Computed values

Formula  Method  Remark  Result
Si(111) contacted by Cd  r2SCAN  -  interface energy 0.78 J/m²
In₀.₇₅Al₀.₂₅As₀.₉₃₇₅Sb₀.₀₆₂₅/GaAsSb (75% Sb), coherently strained to (001)-oriented GaAs₀.₂₅Sb₀.₇₅  HSE06 + SOC  -  electron barrier from the first layer into the second 0.365 eV; hole barrier from the first layer into the second -0.535 eV; calculated first layer's gap 0.740 eV; calculated second layer's gap 0.570 eV
crystalline Ta₃Pt electrode on a-ZrO₂, with 2 O/nm² at the interface  r2SCAN with HSE06 band edges  a learned potential made the glass; doubtful  hole barrier 3.968 eV
PbZr₀.₂₅Sn₀.₇₅O₃/LaScO₃, coherently strained to (001)-oriented PbZr₀.₂₅Sn₀.₇₅O₃  a dielectric-dependent hybrid + SOC  this method failed a lab check: barrier for electrons  electron barrier from the first layer into the second 1.683 eV
F-terminated diamond(110) contacted by LaPd₅  r2SCAN with HSE06 band edges  this method failed its lab check  electron barrier 0.25 eV; hole barrier 5.05 eV
film of VH₂(111) on hexagonal ZnS(0001)A  r2SCAN+rVV10  this method failed a lab check: work of separation  work of separation 0.93 J/m²
GaAsP (12.5% P)/AlAsP (25% P), coherently strained to (001)-oriented GaAs  HSE06 + SOC  -  electron barrier from the first layer into the second -0.102 eV; hole barrier from the first layer into the second 0.642 eV; calculated first layer's gap 1.401 eV; calculated second layer's gap 1.941 eV
Ta₂O₅(100)/ScAl₃N₄(010) [wurtzite (11-20)] heterojunction  r2SCAN+rVV10 with HSE06 band edges  -  valence offset (film less substrate) -0.66 eV; conduction offset (film less substrate) -1.01 eV
P(010)/AgCl(110) heterojunction  r2SCAN+rVV10 with HSE06 band edges  -  valence offset (film less substrate) 1.14 eV; conduction offset (film less substrate) -0.83 eV
film of Nb₂O₅(100) on monolayer MoS₂  r2SCAN+rVV10  an idealized interface; this method failed its lab check  inverse interface capacitance with frozen ions 8.7 m²/F; added equivalent oxide thickness with frozen ions 3.0 Å
film of Ag(110) on LiTa₃O₈(110)  r2SCAN+rVV10  this method failed a lab check: work of separation  work of separation 0.58 J/m²
largely disordered Y₃Tl electrode on a-HfSiO₄  r2SCAN  a learned potential made the glass  work function of the parted electrode 2.913 eV; unrelaxed work of separation 3.471 J/m²